Simulation summary

vdW-DF-C09 predicts that MoW<sub>3</sub>S<sub>7</sub>Te in P3m1, #156 (remark: doubtful: the gap is so narrow that the bands may be inverted) has a CBM effective mass of 0.43 m₀. LDA predicts that Sr3Bi2S6 in R-3m has a CBM effective mass of 0.35 m₀. rSCAN gives alpha-vanadium pentoxide in Pmmn, #59 ([001], [010] shear strain component = +4.5%) a CBM effective mass of 2.75 m₀. HSE06 gives Si3GeC2 in Cmc21 (+1% uniaxial strain along [100]) a CBM effective mass of 0.29 m₀.